Simulation summary

r2SCAN+rVV10 run on SrAs (Pbca) finished: mean atoms-in-molecules (AIM) basin volume for Sr = 21.1 Å³, mean atoms-in-molecules (AIM) basin volume for As = 39.1 Å³
r2SCAN meta-GGA run on CsAcO2 (No. 194) finished: mean atoms-in-molecules (AIM) basin volume for Cs = 33.3 Å³, mean atoms-in-molecules (AIM) basin volume for Ac = 22.9 Å³, mean atoms-in-molecules (AIM) basin volume for O = 17.5 Å³
r2SCAN meta-GGA run on ScHfNiRh (F-43m) finished: mean atoms-in-molecules (AIM) basin volume for Sc = 10.2 Å³, mean atoms-in-molecules (AIM) basin volume for Hf = 14.2 Å³, mean atoms-in-molecules (AIM) basin volume for Ni = 17.9 Å³, mean atoms-in-molecules (AIM) basin volume for Rh = 23.4 Å³
r2SCAN meta-GGA run on ScMg2Sn3 (No. 65) finished: mean atoms-in-molecules (AIM) basin volume for Sc = 13.4 Å³, mean atoms-in-molecules (AIM) basin volume for Mg = 7.6 Å³, mean atoms-in-molecules (AIM) basin volume for Sn = 36.3 Å³
r2SCAN+U run on Ba7Ca2Mn3V2O20 (R-3m) finished: mean atoms-in-molecules (AIM) basin volume for Ba = 23.4 Å³, mean atoms-in-molecules (AIM) basin volume for Ca = 11.1 Å³, mean atoms-in-molecules (AIM) basin volume for Mn = 6.6 Å³, mean atoms-in-molecules (AIM) basin volume for V = 7.4 Å³, mean atoms-in-molecules (AIM) basin volume for O = 14.3 Å³
r2SCAN meta-GGA run on Pt3Zn8 (No. 12) finished: mean atoms-in-molecules (AIM) basin volume for Pt = 20.1 Å³, mean atoms-in-molecules (AIM) basin volume for Zn = 11.7 Å³
r2SCAN+rVV10 run on Tl2TiBrCl5 (No. 107) finished: mean atoms-in-molecules (AIM) basin volume for Tl = 29.4 Å³, mean atoms-in-molecules (AIM) basin volume for Ti = 8.2 Å³, mean atoms-in-molecules (AIM) basin volume for Br = 30.9 Å³, mean atoms-in-molecules (AIM) basin volume for Cl = 27.5 Å³
r2SCAN meta-GGA run on RbTlGe2F6 (No. 15) finished: mean atoms-in-molecules (AIM) basin volume for Rb = 27.5 Å³, mean atoms-in-molecules (AIM) basin volume for Tl = 31.8 Å³, mean atoms-in-molecules (AIM) basin volume for Ge = 21.8 Å³, mean atoms-in-molecules (AIM) basin volume for F = 16.9 Å³
r2SCAN+rVV10 run on SrHfAs2 (No. 160) finished: mean atoms-in-molecules (AIM) basin volume for Sr = 19.7 Å³, mean atoms-in-molecules (AIM) basin volume for Hf = 14.5 Å³, mean atoms-in-molecules (AIM) basin volume for As = 32.2 Å³
r2SCAN meta-GGA run on SrCuIn (No. 12) finished: mean atoms-in-molecules (AIM) basin volume for Sr = 21.5 Å³, mean atoms-in-molecules (AIM) basin volume for Cu = 22.1 Å³, mean atoms-in-molecules (AIM) basin volume for In = 34.5 Å³
r2SCAN+rVV10 run on CeAuBr6 (No. 12) finished: mean atoms-in-molecules (AIM) basin volume for Ce = 18.8 Å³, mean atoms-in-molecules (AIM) basin volume for Au = 21.4 Å³, mean atoms-in-molecules (AIM) basin volume for Br = 36.9 Å³
r2SCAN+rVV10 run on C14H14CdN4S2 (No. 14) finished: mean atoms-in-molecules (AIM) basin volume for Cd = 15.5 Å³, mean atoms-in-molecules (AIM) basin volume for C = 10.6 Å³, mean atoms-in-molecules (AIM) basin volume for N = 16.6 Å³, mean atoms-in-molecules (AIM) basin volume for H = 6.6 Å³, mean atoms-in-molecules (AIM) basin volume for S = 30.5 Å³
r2SCAN+rVV10 run on La4IrSe2S (No. 10) finished: mean atoms-in-molecules (AIM) basin volume for La = 22.6 Å³, mean atoms-in-molecules (AIM) basin volume for Ir = 34.0 Å³, mean atoms-in-molecules (AIM) basin volume for Se = 33.3 Å³, mean atoms-in-molecules (AIM) basin volume for S = 28.7 Å³
r2SCAN+U run on Ba4CuRe2O12 (No. 12) finished: mean atoms-in-molecules (AIM) basin volume for Ba = 21.5 Å³, mean atoms-in-molecules (AIM) basin volume for Cu = 9.2 Å³, mean atoms-in-molecules (AIM) basin volume for Re = 8.5 Å³, mean atoms-in-molecules (AIM) basin volume for O = 12.6 Å³
r2SCAN meta-GGA run on Mg2ZnGa (No. 123) finished: mean atoms-in-molecules (AIM) basin volume for Mg = 6.5 Å³, mean atoms-in-molecules (AIM) basin volume for Zn = 28.5 Å³, mean atoms-in-molecules (AIM) basin volume for Ga = 30.5 Å³
r2SCAN+rVV10 run on RbPb2BiCl8 (No. 10) finished: mean atoms-in-molecules (AIM) basin volume for Rb = 27.2 Å³, mean atoms-in-molecules (AIM) basin volume for Pb = 25.2 Å³, mean atoms-in-molecules (AIM) basin volume for Bi = 20.4 Å³, mean atoms-in-molecules (AIM) basin volume for Cl = 34.6 Å³
r2SCAN meta-GGA run on Li3ClF2 (No. 71) finished: mean atoms-in-molecules (AIM) basin volume for Li = 3.1 Å³, mean atoms-in-molecules (AIM) basin volume for Cl = 28.3 Å³, mean atoms-in-molecules (AIM) basin volume for F = 14.6 Å³
r2SCAN meta-GGA run on ScRh2Bi (No. 225) finished: mean atoms-in-molecules (AIM) basin volume for Sc = 10.4 Å³, mean atoms-in-molecules (AIM) basin volume for Rh = 19.6 Å³, mean atoms-in-molecules (AIM) basin volume for Bi = 20.6 Å³
r2SCAN meta-GGA run on Zr3Rh2AuAl3 (No. 189) finished: mean atoms-in-molecules (AIM) basin volume for Zr = 14.2 Å³, mean atoms-in-molecules (AIM) basin volume for Rh = 26.3 Å³, mean atoms-in-molecules (AIM) basin volume for Au = 30.6 Å³, mean atoms-in-molecules (AIM) basin volume for Al = 11.0 Å³
r2SCAN+rVV10 run on NaLiIn2Te4 (I-4) finished: mean atoms-in-molecules (AIM) basin volume for Na = 10.8 Å³, mean atoms-in-molecules (AIM) basin volume for Li = 4.2 Å³, mean atoms-in-molecules (AIM) basin volume for In = 24.8 Å³, mean atoms-in-molecules (AIM) basin volume for Te = 54.5 Å³
r2SCAN meta-GGA run on La2Au4ZnGe3 (No. 115) finished: mean atoms-in-molecules (AIM) basin volume for La = 22.3 Å³, mean atoms-in-molecules (AIM) basin volume for Au = 23.8 Å³, mean atoms-in-molecules (AIM) basin volume for Zn = 14.6 Å³, mean atoms-in-molecules (AIM) basin volume for Ge = 17.9 Å³
r2SCAN meta-GGA run on Mn3FeIr4 (No. 47) finished: mean atoms-in-molecules (AIM) basin volume for Mn = 9.5 Å³, mean atoms-in-molecules (AIM) basin volume for Fe = 9.7 Å³, mean atoms-in-molecules (AIM) basin volume for Ir = 17.5 Å³
r2SCAN meta-GGA run on LiBa2Ag4Al5 (No. 38) finished: mean atoms-in-molecules (AIM) basin volume for Li = 3.6 Å³, mean atoms-in-molecules (AIM) basin volume for Ba = 28.8 Å³, mean atoms-in-molecules (AIM) basin volume for Ag = 29.0 Å³, mean atoms-in-molecules (AIM) basin volume for Al = 17.7 Å³
r2SCAN meta-GGA run on CeNi4PdH7 (No. 216) finished: mean atoms-in-molecules (AIM) basin volume for Ce = 18.4 Å³, mean atoms-in-molecules (AIM) basin volume for Ni = 11.7 Å³, mean atoms-in-molecules (AIM) basin volume for Pd = 15.7 Å³, mean atoms-in-molecules (AIM) basin volume for H = 3.8 Å³